DFT results

## amorphous mixed oxide of indium, gallium and zinc in the atomic proportions 1:2:1, Ga atom (bonded to 4 O; to 5 O without the defect; 2.37 Å from the defect) at an O vacancy holding one H (charge +1; as H on metal; the missing O was bonded to 1 In, 2 Ga and 1 Zn; nearest metals Zn at 1.9 Å, In at 2.0 Å, Ga at 2.4 Å, Ga at 2.9 Å and Ga at 3.2 Å)
DFT-r2SCAN results
remark: not checked against measurements; a learned potential made the glass; includes a lasting rearrangement of the glass; without the cell's charged background, about 0.2 eV higher per unit of positive charge; with the core hole its sign may differ
initial-state Ga 1s core-level shift (CLS) from the mean Ga binding energy in the defect-free film: 0.10 eV
Ga 1s binding energy shift in the initial-state approximation, relative to the same atom without the defect: 0.18 eV

## amorphous InGaZnO4 quenched at 3 K/ps, Ga atom (bonded to 5 O; 3.64 Å from the defect) at an O vacancy (charge 0; the missing O was bonded to 2 In, 1 Ga and 1 Zn; nearest metals Ga at 1.5 Å, Zn at 1.8 Å, In at 2.0 Å, In at 2.5 Å and Zn at 3.3 Å)
DFT-r2SCAN results
remark: not checked against measurements; a learned potential made the glass; with the core hole its sign may differ
initial-state Ga 1s core-level shift (CLS) from the mean Ga binding energy in the defect-free film: 0.36 eV
Ga 1s binding energy shift in the initial-state approximation, relative to the same atom without the defect: 0.06 eV

## amorphous mixed oxide of indium, gallium and zinc in the atomic proportions 5:1:6, Ga atom (bonded to 4 O; 2.54 Å from the defect) at an O vacancy (charge +2; the missing O was bonded to 2 In and 1 Ga; nearest metals In at 2.2 Å, Ga at 2.5 Å, Zn at 3.2 Å, Zn at 3.3 Å and In at 3.3 Å)
DFT-r2SCAN results
remark: not checked against measurements; a learned potential made the glass; includes a lasting rearrangement of the glass; without the cell's charged background, about 0.2 eV higher per unit of positive charge; with the core hole its sign may differ
initial-state Ga 1s core-level shift (CLS) from the mean Ga binding energy in the defect-free film: 0.18 eV
Ga 1s binding energy shift in the initial-state approximation, relative to the same atom without the defect: -0.03 eV

## amorphous In-Ga-Zn oxide (In:Ga:Zn = 1:3:2), Ga atom (bonded to 4 O; 3.66 Å from the defect) at an O vacancy holding one H (charge -1; as H on metal; the missing O was bonded to 1 Ga and 3 Zn; nearest metals Ga at 1.6 Å, Zn at 1.6 Å, Ga at 2.0 Å, Ga at 3.2 Å and Ga at 3.3 Å)
DFT-r2SCAN results
remark: not checked against measurements; a learned potential made the glass; it may ionize in a larger cell; metals trap two of the electrons, and in HSE06 such forms are almost never as stable as charge +1; without the cell's charged background, about 0.2 eV higher per unit of positive charge; with the core hole its sign may differ
initial-state Ga 1s core-level shift (CLS) from the mean Ga binding energy in the defect-free film: 0.33 eV
Ga 1s binding energy shift in the initial-state approximation, relative to the same atom without the defect: 0.10 eV

## Ga2O3 (amorphous), Ga atom (bonded to 4 O; 3.74 Å from the defect) at an O vacancy (charge 0; the missing O was bonded to 3 Ga; nearest metals Ga at 1.5 Å, Ga at 1.7 Å, Ga at 2.2 Å, Ga at 3.3 Å and Ga at 3.5 Å)
DFT-r2SCAN results
remark: not checked against measurements; a learned potential made the glass; with the core hole its sign may differ
initial-state Ga 1s core-level shift (CLS) from the mean Ga binding energy in the defect-free film: 0.03 eV
Ga 1s binding energy shift in the initial-state approximation, relative to the same atom without the defect: -0.05 eV

## amorphous Ga-Zn oxide (Ga:Zn = 2:1), Ga atom (bonded to 4 O; 3.78 Å from the defect) at an O vacancy (charge +2; the missing O was bonded to 3 Ga; nearest metals Ga at 2.0 Å, Ga at 2.2 Å, Ga at 2.4 Å, Zn at 3.1 Å and Ga at 3.1 Å)
DFT-r2SCAN results
remark: not checked against measurements; a learned potential made the glass; without the cell's charged background, about 0.2 eV higher per unit of positive charge; with the core hole its sign may differ
initial-state Ga 1s core-level shift (CLS) from the mean Ga binding energy in the defect-free film: 0.09 eV
Ga 1s binding energy shift in the initial-state approximation, relative to the same atom without the defect: 0.01 eV

## amorphous indium gallium oxide with an atomic In:Ga ratio of 1:2, Ga atom (bonded to 5 O; 3.70 Å from the defect) at an O vacancy holding one H (charge +1; as H on metal; the missing O was bonded to 2 In and 1 Ga; nearest metals Ga at 1.9 Å, In at 2.2 Å, In at 2.4 Å, Ga at 3.0 Å and Ga at 3.4 Å)
DFT-r2SCAN results
remark: not checked against measurements; a learned potential made the glass; without the cell's charged background, about 0.2 eV higher per unit of positive charge; with the core hole its sign may differ
initial-state Ga 1s core-level shift (CLS) from the mean Ga binding energy in the defect-free film: 0.04 eV
Ga 1s binding energy shift in the initial-state approximation, relative to the same atom without the defect: 0.02 eV

## amorphous gallium zinc oxide with an atomic Ga:Zn ratio of 1:5, Ga atom (bonded to 4 O; 3.32 Å from the defect) at interstitial H (charge -1; as H on metal; nearest metals Zn at 1.6 Å, Zn at 1.8 Å, Zn at 2.6 Å, Ga at 2.9 Å and Zn at 3.2 Å)
DFT-r2SCAN results
remark: not checked against measurements; a learned potential made the glass; usually not the lowest form at this charge; without the cell's charged background, about 0.2 eV higher per unit of positive charge; with the core hole its sign may differ
initial-state Ga 1s core-level shift (CLS) from the mean Ga binding energy in the defect-free film: -0.36 eV
Ga 1s binding energy shift in the initial-state approximation, relative to the same atom without the defect: -0.15 eV

## amorphous mixed oxide of indium, gallium and zinc in the atomic proportions 2:1:1, Ga atom (bonded to 4 O; 2.52 Å from the defect) at an O vacancy holding one H (charge +1; as H on metal; the missing O was bonded to 2 Ga and 1 Zn; nearest metals Ga at 1.8 Å, Zn at 1.9 Å, Ga at 2.6 Å, Ga at 2.7 Å and Ga at 3.7 Å)
DFT-r2SCAN results
remark: not checked against measurements; a learned potential made the glass; without the cell's charged background, about 0.2 eV higher per unit of positive charge; with the core hole its sign may differ
initial-state Ga 1s core-level shift (CLS) from the mean Ga binding energy in the defect-free film: 0.84 eV
Ga 1s binding energy shift in the initial-state approximation, relative to the same atom without the defect: 0.55 eV

## amorphous indium gallium oxide with an atomic In:Ga ratio of 1:1, Ga atom (bonded to 5 O; 3.12 Å from the defect) at interstitial H (charge -1; as a hydroxyl; nearest metals Ga at 2.5 Å, Ga at 2.5 Å, Ga at 2.5 Å, In at 2.5 Å and Ga at 3.1 Å)
DFT-r2SCAN results
remark: not checked against measurements; a learned potential made the glass; metals trap two of the electrons, and in HSE06 such forms are almost never as stable as charge +1; includes a lasting rearrangement of the glass; without the cell's charged background, about 0.2 eV higher per unit of positive charge; with the core hole its sign may differ
initial-state Ga 1s core-level shift (CLS) from the mean Ga binding energy in the defect-free film: 0.11 eV
Ga 1s binding energy shift in the initial-state approximation, relative to the same atom without the defect: -0.04 eV

## amorphous Ga-Zn oxide (Ga:Zn = 5:1), Ga atom (bonded to 5 O; 3.93 Å from the defect) at an O vacancy (charge 0; the missing O was bonded to 3 Ga; nearest metals Ga at 1.4 Å, Ga at 1.5 Å, Ga at 2.1 Å, Ga at 3.2 Å and Ga at 3.3 Å)
DFT-r2SCAN results
remark: not checked against measurements; a learned potential made the glass; with the core hole its sign may differ
initial-state Ga 1s core-level shift (CLS) from the mean Ga binding energy in the defect-free film: -0.08 eV
Ga 1s binding energy shift in the initial-state approximation, relative to the same atom without the defect: 0.07 eV

## amorphous Ga-Zn oxide (Ga:Zn = 1:1), Ga atom (with a share of the trapped electrons; neighbours O at 1.88, 1.90 and 1.98 Å; nearest metal Zn at 2.33 Å; 4.4 Å from the defect) at interstitial H (charge -1; as a hydroxyl; nearest metals Zn at 2.3 Å, Ga at 2.3 Å, Ga at 2.5 Å, Ga at 3.2 Å and Zn at 3.3 Å)
DFT-r2SCAN results
remark: not checked against measurements; a learned potential made the glass; it may ionize in a larger cell; metals trap two of the electrons, and in HSE06 such forms are almost never as stable as charge +1; includes a lasting rearrangement of the glass; without the cell's charged background, about 0.2 eV higher per unit of positive charge; with the core hole its sign may differ
initial-state Ga 1s core-level shift (CLS) from the mean Ga binding energy in the defect-free film: -0.43 eV
Ga 1s binding energy shift in the initial-state approximation, relative to the same atom without the defect: -1.00 eV

## amorphous mixed oxide of indium, gallium and zinc in the atomic proportions 1:1:2, Ga atom (neighbours O at 1.87, 1.88, 1.89, 1.93 and 2.15 Å; nearest metal Ga at 3.10 Å), defect-free, quenched sample 4
DFT-r2SCAN results
remark: not checked against measurements; a learned potential made the glass
initial-state Ga 1s core-level shift (CLS) from the mean Ga binding energy in the defect-free film: -0.08 eV

## amorphous In-Ga oxide (In:Ga = 1:5), Ga atom (bonded to 5 O; to 4 O without the defect; 3.32 Å from the defect) at an O vacancy holding one H (charge +1; as H on metal; the missing O was bonded to 3 Ga; nearest metals Ga at 2.0 Å, Ga at 2.2 Å, Ga at 2.7 Å, Ga at 3.0 Å and Ga at 3.3 Å)
DFT-r2SCAN results
remark: not checked against measurements; a learned potential made the glass; includes a lasting rearrangement of the glass; without the cell's charged background, about 0.2 eV higher per unit of positive charge; with the core hole its sign may differ
initial-state Ga 1s core-level shift (CLS) from the mean Ga binding energy in the defect-free film: 0.10 eV
Ga 1s binding energy shift in the initial-state approximation, relative to the same atom without the defect: 0.17 eV

## amorphous mixed oxide of indium, gallium and zinc in the atomic proportions 3:1:2, Ga atom (bonded to 4 O; 3.66 Å from the defect) at an O vacancy holding one H (charge +1; as H on metal; the missing O was bonded to 2 In and 2 Zn; nearest metals Zn at 1.8 Å, In at 2.1 Å, In at 2.5 Å, Zn at 2.6 Å and In at 3.1 Å)
DFT-r2SCAN results
remark: not checked against measurements; a learned potential made the glass; without the cell's charged background, about 0.2 eV higher per unit of positive charge; with the core hole its sign may differ
initial-state Ga 1s core-level shift (CLS) from the mean Ga binding energy in the defect-free film: -0.29 eV
Ga 1s binding energy shift in the initial-state approximation, relative to the same atom without the defect: -0.03 eV

## amorphous mixed oxide of indium, gallium and zinc in the atomic proportions 3:1:1, Ga atom (bonded to 4 O; to 5 O without the defect; 3.67 Å from the defect) at interstitial H (charge +1; as a hydroxyl; nearest metals In at 2.5 Å, In at 2.8 Å, In at 2.9 Å, In at 3.1 Å and In at 3.1 Å)
DFT-r2SCAN results
remark: not checked against measurements; a learned potential made the glass; without the cell's charged background, about 0.2 eV higher per unit of positive charge; with the core hole its sign may differ
initial-state Ga 1s core-level shift (CLS) from the mean Ga binding energy in the defect-free film: 0.12 eV
Ga 1s binding energy shift in the initial-state approximation, relative to the same atom without the defect: 0.35 eV

## amorphous indium gallium oxide with an atomic In:Ga ratio of 3:1, Ga atom (neighbours O at 1.94, 1.95, 1.95 and 1.98 Å; H at 1.66 Å; nearest metal In at 2.96 Å; 1.66 Å from the defect) at an O vacancy holding two H (charge 0; as two H on metals; the missing O was bonded to 2 In and 2 Ga; nearest metals Ga at 2.1 Å, In at 2.1 Å, Ga at 2.2 Å, In at 2.5 Å and Ga at 3.3 Å)
DFT-r2SCAN results
remark: not checked against measurements; a learned potential made the glass; with the core hole its sign may differ
initial-state Ga 1s core-level shift (CLS) from the mean Ga binding energy in the defect-free film: 0.02 eV
Ga 1s binding energy shift in the initial-state approximation, relative to the same atom without the defect: 0.11 eV

## amorphous In-Ga-Zn oxide (In:Ga:Zn = 4:1:1), Ga atom (bonded to 5 O; 3.93 Å from the defect) at interstitial H (charge -1; as a hydroxyl; nearest metals In at 2.4 Å, In at 2.5 Å, In at 2.8 Å, In at 2.9 Å and In at 2.9 Å)
DFT-r2SCAN results
remark: not checked against measurements; a learned potential made the glass; it may ionize in a larger cell; metals trap two of the electrons, and in HSE06 such forms are almost never as stable as charge +1; includes a lasting rearrangement of the glass; without the cell's charged background, about 0.2 eV higher per unit of positive charge; with the core hole its sign may differ
initial-state Ga 1s core-level shift (CLS) from the mean Ga binding energy in the defect-free film: 0.31 eV
Ga 1s binding energy shift in the initial-state approximation, relative to the same atom without the defect: 0.06 eV

## amorphous mixed oxide of indium, gallium and zinc in the atomic proportions 1:3:6, Ga atom (bonded to 4 O; 3.78 Å from the defect) at an O vacancy (charge +2; the missing O was bonded to 1 Ga and 2 Zn; nearest metals Zn at 1.9 Å, Ga at 2.4 Å, Zn at 2.5 Å, Ga at 2.8 Å and Zn at 3.6 Å)
DFT-r2SCAN results
remark: not checked against measurements; a learned potential made the glass; without the cell's charged background, about 0.2 eV higher per unit of positive charge; with the core hole its sign may differ
initial-state Ga 1s core-level shift (CLS) from the mean Ga binding energy in the defect-free film: 0.12 eV
Ga 1s binding energy shift in the initial-state approximation, relative to the same atom without the defect: -0.15 eV

## amorphous mixed oxide of indium, gallium and zinc in the atomic proportions 1:4:1, Ga atom (bonded to 4 O; to 5 O without the defect; 2.37 Å from the defect) at an O vacancy holding two H (charge +2; as one H on metal and a hydroxyl; the missing O was bonded to 3 Ga; nearest metals Ga at 1.8 Å, Ga at 2.4 Å, Ga at 2.8 Å, Ga at 2.9 Å and Ga at 3.1 Å)
DFT-r2SCAN results
remark: not checked against measurements; a learned potential made the glass; without the cell's charged background, about 0.2 eV higher per unit of positive charge; with the core hole its sign may differ
initial-state Ga 1s core-level shift (CLS) from the mean Ga binding energy in the defect-free film: 0.37 eV
Ga 1s binding energy shift in the initial-state approximation, relative to the same atom without the defect: 0.33 eV

## amorphous mixed oxide of indium, gallium and zinc in the atomic proportions 2:3:1, Ga atom (bonded to 4 O; 3.56 Å from the defect) at interstitial H (charge -1; as H on metal; nearest metals Zn at 1.6 Å, Ga at 2.6 Å, Ga at 2.7 Å, Ga at 3.1 Å and Ga at 3.1 Å)
DFT-r2SCAN results
remark: not checked against measurements; a learned potential made the glass; usually not the lowest form at this charge; without the cell's charged background, about 0.2 eV higher per unit of positive charge; with the core hole its sign may differ
initial-state Ga 1s core-level shift (CLS) from the mean Ga binding energy in the defect-free film: 0.11 eV
Ga 1s binding energy shift in the initial-state approximation, relative to the same atom without the defect: -0.07 eV

## amorphous In-Ga-Zn oxide (In:Ga:Zn = 4:2:3), Ga atom (bonded to 5 O; to 4 O without the defect; 3.45 Å from the defect) at an O vacancy holding one H (charge +1; as H on metal; the missing O was bonded to 2 In and 1 Zn; nearest metals In at 2.0 Å, Zn at 2.1 Å, In at 2.1 Å, Ga at 3.5 Å and In at 3.5 Å)
DFT-r2SCAN results
remark: not checked against measurements; a learned potential made the glass; without the cell's charged background, about 0.2 eV higher per unit of positive charge; with the core hole its sign may differ
initial-state Ga 1s core-level shift (CLS) from the mean Ga binding energy in the defect-free film: 0.03 eV
Ga 1s binding energy shift in the initial-state approximation, relative to the same atom without the defect: 0.00 eV